ωB97M-V//ωB97X-D3(BJ) gives the vapor-phase oxidative addition (OA) step Ni(PF$_{3}$)$_{3}$ + SiH$_{4}$ → NiH(SiH$_{3}$)(PF$_{3}$)$_{3}$ an Eckart tunnelling factor for the highest-energy transition state of the triplet pathway at 100 °C of 1, an Eckart tunnelling factor for the highest-energy transition state of the triplet pathway at 200 °C of 1, an Eckart tunnelling factor for the highest-energy transition state of the triplet pathway at 300 °C of 1 and an Eckart tunnelling factor for the highest-energy transition state of the triplet pathway at 400 °C of 1.
DD-r2SCAN predicts that Nb$_\text{i}$ in diamond cubic elemental silicon (spin magnetic moments of 3 and 2 μB in charge states +2 and +1, respectively) (remark: from an extrapolated curve; such barriers missed their lab check, and real ones can be far lower) has a classical thermal barrier for electron capture from the 1D configuration-coordinate model, starting charge state +2 of 2.02 eV.
r2SCAN+rVV10//rev-vdW-DF2 gives the elementary step Al(C$_{2}$H$_{5}$)Cl* + * → AlCl* + C$_{2}$H$_{5}$* on Al-terminated RuAl(100) (remark: this method puts whole depositions too far uphill) a reaction energy for separately adsorbed reactants and products of 0.65 eV.
a collision-limit estimate on ωB97M-V//PBE0-D3(BJ) predicts that the gas-phase reaction Ge(NH2)2(NMe2)2 → Ge(NH2)(NMe2)2 + NH2 (remark: not checked against measurements) has a log10 of the upper limit to the high-pressure-limit rate constant (s⁻¹) at 200 °C of -20.7, a log10 of the upper limit to the high-pressure-limit rate constant (s⁻¹) at 300 °C of -13.8 and a log10 of the upper limit to the high-pressure-limit rate constant (s⁻¹) at 400 °C of -8.9.
DD-r2SCAN gives the Si$_\text{Ga}$–V$_\text{O}$ pair in InGaZnO$_{4}$ (indium gallium zinc oxide) (#10) (cations ordered, energetically most favourable configuration at each charge) (remark: the pair may not be bound; not checked against measurements) a min eig(P$_{ij}$), elastic dipole tensor, q = +3, E$_{F}$ − E$_{VBM}$ = 0 (positive for expansion) of -4.7 eV, a middle eigenvalue of the elastic dipole tensor, charge state +3, E$_{F}$ at the valence band maximum (positive for lattice expansion) of 5.1 eV and a largest principal value of the elastic dipole tensor in charge state +3 with the Fermi level at the VBM (positive for lattice expansion) of 18.6 eV.
rev-vdW-DF2 gives the (100) surface plane of Ni$_{2}$Si (dinickel silicide) (#62) (outer planes as cut: Ni/Ni/Ni/Si at depths of 0.0/0.4/1.1/1.3 Å, axes: 5.0 × 3.7 × 7.0 Å) (remark: not checked against measurements) a surface energy (at mid-range chemical potentials) of 2.25 J/m², a surface energy (Si-poor limit) of 2.12 J/m² and a surface energy (Si-rich limit) of 2.38 J/m².
ωB97M-V//ωB97X-D3(BJ) predicts that the gas-phase dissociation ZnCl(OPh)⁻ → Zn(OPh) + Cl⁻ (remark: not checked against measurements) has an E$_{diss}$ at 0 K of 2.06 eV.
CCSD(T)//PBE0-D3(BJ) gives the gas-phase reaction ZnH(SMe) → Zn + MeSH (remark: not checked against measurements) a reaction enthalpy ΔH$_{r}$ at T = 298 K of 64.5 kJ/mol.
r2SCAN + Boltzmann transport with a constant mean free path predicts that eta-MgZn$_{2}$ (#194) (relaxed using the r2SCAN functional) (remark: this method missed its lab check; a component's sign depends on the scattering that is assumed; the bands' parts of the mean Hall coefficient nearly cancel, so unequal scattering could change even its sign) has an ordinary low-field Hall coefficient R$_{H}$ for B ∥ a at 295 K (negative for electrons) of 6.20 ×10⁻¹⁰ m³/C, an ordinary weak-field Hall coefficient at 295 K with the field along the c axis (negative for electron-like carriers) of -1.30 ×10⁻¹⁰ m³/C and an orientation-averaged normal Hall coefficient at 295 K (low field, negative for n-type conduction) of 3.70 ×10⁻¹⁰ m³/C.
HSE06 predicts that Pt_N defect in a freestanding h-BN monolayer has an equilibrium charge state at midgap of 0.00 e, a q$_{max}$ (stable charge states) of 1 e and a most negative stable charge state of -1 e.
rev-vdW-DF2//PBE0-D3(BJ) gives the gas-phase reaction Co(EtCp)2 → Co + [CH3][CH2][C]1[CH][CH][CH][CH]1[CH]1[CH][CH][CH][C]1[CH2][CH3] (remark: not checked against measurements; a ground state's spin is unsure) a reaction enthalpy Δ$_{r}$H at T = 298 K of 502.5 kJ/mol.
HSE06 predicts that missing oxygen atom in amorphous In-Ga-Zn oxide with In, Ga and Zn in the atomic ratio 1:3:2 (sample #6, 168 atoms) (remark: a learned potential made the glass; not checked against measurements; the RPA puts such levels lower in energy) has a depth of the thermodynamic transition level ε(+2/0) below the CBM, using the most stable site for each charge of 0.09 eV.
rev-vdW-DF2 predicts that Cu(acac)2 adsorbed on the Cu(111) surface (acac: acetylacetonate) (remark: this method missed its lab check on binding energies) has a harmonic ΔG$_{ads}$ at 200 °C, 10 Pa of -0.19 eV, a harmonic ΔG$_{ads}$ at 300 °C, 10 Pa of 0.09 eV and a harmonic ΔG$_{ads}$ at 400 °C, 10 Pa of 0.37 eV.
HSE06 on r2SCAN geometries gives a Ga atom (bonded to 4 O; 3.93 Å from the defect) at an O vacancy (charge +2; the missing O was bonded to 4 In; nearest metals In at 2.1 Å, In at 2.2 Å, In at 2.6 Å, In at 2.9 Å and In at 3.5 Å) in amorphous indium gallium zinc oxide with an atomic ratio of In:Ga:Zn = 2:1:1 (remark: such values missed their lab check; a learned potential made the glass) a ⁷¹Ga quadrupole coupling C_Q (eQV_zz/h) of -6.6 MHz.
RPBE on rescaled PBEsol geometries predicts that a self-supporting film (orientation (110), thickness 1.2 nm) of CoAl (cobalt monoaluminide) (#221) (6 layers of atoms, upper face decorated with ordered chlorine adatoms (8.9 nm⁻²), J ∥ [1$\bar{1}$0], T = 300 K) (remark: not checked against measurements; the adsorbed atoms are so close that they probably repel and overlap) has a ballistic-limit G/W of 4.92 G₀/nm, a Sharvin conductance per unit cross section G$_{Sh}$/A of 0.313 ×10¹⁵ S/m², a ratio of ballistic conductance per cross-sectional area to that of the bulk of 0.747, a σ/σ$_{bulk}$ in the constant relaxation time approximation with τ = τ$_{bulk}$ of 0.418 and a ballistic conductance normalised by that of the bare film for the same transport direction of 0.761.
r2SCAN-D4/SMD//B3LYP-D4 predicts that the aqueous wet-etch step in which HF breaks the Si-Br bond of SiH$_{2}$(SiH$_{3}$)-Br (a cluster model for silicon previously etched with a halogen) (associative attack at 1 molar etchant, with 3 more water molecules included explicitly) (remark: this method missed its lab check; in ωB97M-V/SMD it lies below a neighboring minimum, so is no barrier from that side) has a ΔG‡(TS1) relative to separated reactants (Si–F formation + 2 H transfers, 25 °C) of 23.1 kJ/mol.